DFT results

Compound & Space group & Method & Volume [Å³/atom] \\
\hline
Cs3RbCu2P2 & Pm & r2SCAN+rVV10 & 31.1 \\
TiMgSc$_2$C & No. 123 & DFT-r2SCAN & 18.1 \\
MnCu$_2$BaBr$_8$ & No. 12 & r2SCAN+U+rVV10 & 29.8 \\
WNiPt14 & P4/mmm & DFT-r2SCAN & 15.1 \\
Cu$_2$NiSnS$_4$ (copper nickel tin sulfide) & No. 5 & DFT-r2SCAN & 19.1 \\
Y5Zn2Bi & I4/mcm & DFT-r2SCAN & 26.9 \\
TlPd$_4$Sb$_2$As & No. 44 & DFT-r2SCAN & 19.9 \\
Y2Rh3IrSi4 & P-4m2 & DFT-r2SCAN & 16.4 \\
SnBi$_2$AgSe$_5$ & No. 36 & r2SCAN+rVV10 & 27.0 \\
C$_{32}$H$_{16}$CuF$_{12}$N$_8$Sb$_2$ & No. 2 & r2SCAN+rVV10 & 10.9 \\
HfAuGa2 & P4/mmm & DFT-r2SCAN & 17.1 \\
MoS2Cl3 & P21/c & r2SCAN+U+rVV10 & 22.2 \\